## bare Mo(110), reaction [C5H7O2]* + MoOF4 → F* + [C5H7O2]MoOF3* at a full inhibitor layer of acetylacetone (enol) (bound by Hacac → C5H7O2* + ½ H2; 3.3 per nm²), 1.54 nm² cell
optB88-vdW//r²SCAN+rVV10 results
remark: not checked against measurements
adsorbed-product state energy with respect to the isolated reactants: -0.81 eV

## clean (0001) surface of ruthenium, reaction Hf(NEtMe)4 → C12H31HfN4* + H* (by C-H scission; Hf(NEtMe)4 = tetrakis(ethylmethylamido)hafnium) at a full inhibitor layer of acetylacetone (enol) (bound by Hacac → C5H7O2* + ½ H2; 2.5 per nm²), less one molecule per cell,, 1.57 nm² cell
r²SCAN+rVV10 results
remark: not checked against measurements; a product has no bond to the surface, and might desorb
adsorbed-product state energy with respect to the isolated reactants: -0.79 eV